Computed values

According to BEEF-vdW on rev-vdW-DF2 geometries, an ordered monolayer of the alkyne C12H5F17 (R-C≡CH → RCC* + ½ H2, R = 1H,1H,2H,2H-perfluorodecyl) on bare Rh(111) (2.3 molecules per nm², 1 per cell) (remark: not checked against measurements) has a reaction energy per molecule (from the uncoated surface and the gas, negative if favourable) of -2.20 eV and a work function of the uncoated surface of 5.36 eV.